Y2MnPdO6 in P21/c by r2SCAN+U → electrons per atom (filled shells, Y 4d) 1.2, band centre from the valence band top (filled shells, Y 4d) -4.37 eV, electrons per atom (filled shells, Mn 3d) 4.8, band centre from the valence band top (filled shells, Mn 3d) -4.89 eV, electrons per atom (filled shells, Pd 4d) 8.4, band centre from the valence band top (filled shells, Pd 4d) -3.33 eV
Au3 Zn6 Zr1 in P2₁/m by r2SCAN meta-GGA → electrons per atom (filled shells, Zr 4d) 3.5, band centre from the Fermi level (filled shells, Zr 4d) -2.10 eV, electrons per atom (filled shells, Au 5d) 9.7, band centre from the Fermi level (filled shells, Au 5d) -5.15 eV, electrons per atom (filled shells, Zn 3d) 10, band centre from the Fermi level (filled shells, Zn 3d) -7.68 eV
Ce1 In1 Ni5 in P6₃/mmc by r2SCAN meta-GGA → electrons per atom (filled shells, Ce 5d) 2.8, band centre from the Fermi level (filled shells, Ce 5d) -2.95 eV, electrons per atom (filled shells, Ce 4f) 1.1, band centre from the Fermi level (filled shells, Ce 4f) -0.89 eV, electrons per atom (filled shells, Ni 3d) 8.8, band centre from the Fermi level (filled shells, Ni 3d) -1.93 eV
ScRh2Ga in P4/mmm by r2SCAN meta-GGA → electrons per atom (filled shells, Sc 3d) 1.8, band centre from the Fermi level (filled shells, Sc 3d) -3.08 eV, electrons per atom (filled shells, Rh 4d) 8.4, band centre from the Fermi level (filled shells, Rh 4d) -2.85 eV, electrons per atom (filled shells, Ga 4s) 1.1, band centre from the Fermi level (filled shells, Ga 4s) -7.61 eV
Al1 C1 Hf2 Ti1 in P4/mmm by r2SCAN meta-GGA → electrons per atom (filled shells, Hf 5d) 3.1, band centre from the Fermi level (filled shells, Hf 5d) -2.71 eV, electrons per atom (filled shells, Ti 3d) 2.8, band centre from the Fermi level (filled shells, Ti 3d) -2.05 eV, electrons per atom (filled shells, Al 3p) 2.5, band centre from the Fermi level (filled shells, Al 3p) -2.60 eV
lanthanum vanadite in Imma by r2SCAN+U → electrons per atom (filled shells, La 5d) 1.1, band centre from the valence band top (filled shells, La 5d) -4.67 eV, electrons per atom (filled shells, La 4f) 0.2, band centre from the valence band top (filled shells, La 4f) -3.66 eV, electrons per atom (filled shells, V 3d) 3.1, band centre from the valence band top (filled shells, V 3d) -2.55 eV
CaY5Se6 in C2/m by r2SCAN meta-GGA → electrons per atom (filled shells, Y 4d) 2.2, electrons per atom (filled shells, Se 4p) 4.7, band centre from the Fermi level (filled shells, Se 4p) -5.18 eV
C₁₃H₁₀BrNO in P2₁ by r2SCAN+rVV10 → electrons per atom (filled shells, C 2p) 2.7, band centre from the valence band top (filled shells, C 2p) -5.05 eV, electrons per atom (filled shells, H 1s) 0.7, band centre from the valence band top (filled shells, H 1s) -6.19 eV, electrons per atom (filled shells, O 2p) 4.6, band centre from the valence band top (filled shells, O 2p) -5.02 eV
As4 Cu6 S12 Zn3 in P1 by r2SCAN meta-GGA → electrons per atom (filled shells, As 4p) 2.8, electrons per atom (filled shells, S 3p) 4.8, band centre from the valence band top (filled shells, S 3p) -4.34 eV
Au8 Cu1 Mg2 in Immm by r2SCAN meta-GGA → electrons per atom (filled shells, Cu 3d) 9.8, band centre from the Fermi level (filled shells, Cu 3d) -2.44 eV, electrons per atom (filled shells, Au 5d) 9.8, band centre from the Fermi level (filled shells, Au 5d) -4.48 eV
B2 Mo3 in Immm by r2SCAN meta-GGA → electrons per atom (filled shells, Mo 4d) 5.1, band centre from the Fermi level (filled shells, Mo 4d) -3.13 eV, electrons per atom (filled shells, B 2p) 2.5, band centre from the Fermi level (filled shells, B 2p) -4.54 eV
Pt1 S4 U2 in Fdd2 by r2SCAN meta-GGA → electrons per atom (filled shells, Pt 5d) 8.8, band centre from the valence band top (filled shells, Pt 5d) -2.75 eV, electrons per atom (filled shells, U 6d) 2.4, electrons per atom (filled shells, U 5f) 2.9, band centre from the valence band top (filled shells, U 5f) -0.98 eV, electrons per atom (filled shells, S 3p) 4.4